Simulation summary

Compound & Symmetry & System & Functional & Remark & Result \\
\hline
Au2MgSr & P4/mmm & constrained to the CaMgAu2 lattice & PBEsol & - & density of states within about 0.2 eV of the Fermi energy 0.444 states/eV per atom; Drude plasma energy ħω_p averaged over directions 6.714 eV; unscreened plasma energy in the basal plane 6.784 eV; c-axis unscreened plasma energy 6.572 eV; ρ × λ (directional average) 10.07 10⁻¹⁶ Ω m²; (ρλ)_ab 10.29 10⁻¹⁶ Ω m² \\
AlHf2Si2 & Immm & - & MS-PBEl & - & density of states within about 0.2 eV of the Fermi energy 0.393 states/eV per atom \\
Zr2MgC & R3m & constrained to the MgTi2C lattice & r2SCAN & - & density of states within about 0.2 eV of the Fermi energy 0.689 states/eV per atom; average band velocity magnitude at E_F 2.917 10⁵ m/s; Drude plasma energy ħω_p averaged over directions 3.454 eV; unscreened plasma energy in the basal plane 3.634 eV; c-axis unscreened plasma energy 3.061 eV; ρ × λ (directional average) 15.77 10⁻¹⁶ Ω m² \\
ordered Si1.5Ge0.5C & I-4m2 & (100) plane strained biaxially by +3%, remaining dimensions unchanged & PBEsol & - & density of states within about 0.2 eV of the Fermi energy 0.196 states/eV per atom; Drude plasma energy ħω_p averaged over directions 4.531 eV; ρ × λ (directional average) 20.20 10⁻¹⁶ Ω m²; elastic strain energy 25.94 meV per atom; average in-plane stress (tensile positive) 9.665 GPa \\
GaCaN & P4_2/mmc & - & HSE06 & - & density of states within about 0.2 eV of the Fermi energy 0.296 states/eV per atom \\
Al2NiCo & P4/mmm & - & PBEsol & - & density of states within about 0.2 eV of the Fermi energy 0.574 states/eV per atom; average band velocity magnitude at E_F 3.634 10⁵ m/s \\
W2TaHfC4 & Cmmm & constrained to the HfTaNb2C4 lattice & MS0 & - & density of states within about 0.2 eV of the Fermi energy 0.359 states/eV per atom \\
HfTa2Si6 & C222 & - & r2SCAN & - & density of states within about 0.2 eV of the Fermi energy 0.199 states/eV per atom \\
PdIrO4 & Cmmm & +0.75% isotropic strain within the (001) plane & PBEsol & - & density of states within about 0.2 eV of the Fermi energy 0.687 states/eV per atom; degree of spin polarisation around E_F 6.20 %; maximum local spin moment 0.241 Bohr magnetons; elastic strain energy 1.273 meV per atom; average in-plane stress (tensile positive) 2.369 GPa \\
Ti2SiN & R3m & - & PBEsol & - & density of states within about 0.2 eV of the Fermi energy 0.320 states/eV per atom; average band velocity magnitude at E_F 5.333 10⁵ m/s; Hill-averaged shear modulus G_H 124.3 GPa; E_VRH 307.4 GPa; single-crystal elastic constant C11 328.7 GPa; single-crystal elastic constant C12 108.4 GPa \\
Ta8MnMo & P-1 & at 5 GPa & r2SCAN & - & density of states within about 0.2 eV of the Fermi energy 0.860 states/eV per atom \\
Sn2GaCd & P4/mmm & constrained to the InGaSn2 lattice & HISS & doubtful & density of states within about 0.2 eV of the Fermi energy 0.412 states/eV per atom; average band velocity magnitude at E_F 11.07 10⁵ m/s \\